formula, symmetry, case, functional, electron band mass [m₀]
AgTaO₃ (silver tantalate), No. 221, -1% biaxial strain in the (001) plane, r2SCAN, 0.35
Al₃As₂Sb, No. 156, -, r²SCAN+rVV10, 0.33
Li₂NbBiO₆, No. 146, -1% uniaxial strain along [0001], PBE, 0.64
In₄GaP₄As, No. 8, -2% biaxial strain in the (001) plane, PBEsol, 0.05